Task: estimate the r²SCAN + spin-orbit coupling result for CrSi2-type tantalum digermanide (r2SCAN structure).
Answer: areal ballistic conductance for transport normal to the (0001) plane 0.363 ×10¹⁵ S/m², areal ballistic conductance for transport normal to the (10-10) plane 0.418 ×10¹⁵ S/m², areal ballistic conductance for transport normal to the (11-20) plane 0.431 ×10¹⁵ S/m² and areal ballistic conductance for transport normal to the (10-11) plane 0.425 ×10¹⁵ S/m²

Task: estimate the LAK result for the Sc-Ni-Sn compound ScNiSn in Pnma (r2SCAN structure, axes b < a < c).
Answer: areal ballistic conductance for transport normal to the (001) plane 0.313 ×10¹⁵ S/m², areal ballistic conductance for transport normal to the (100) plane 0.418 ×10¹⁵ S/m², areal ballistic conductance for transport normal to the (010) plane 0.506 ×10¹⁵ S/m², areal ballistic conductance for transport normal to the (110) plane 0.478 ×10¹⁵ S/m², areal ballistic conductance for transport normal to the (101) plane 0.385 ×10¹⁵ S/m² and areal ballistic conductance for transport normal to the (011) plane 0.470 ×10¹⁵ S/m²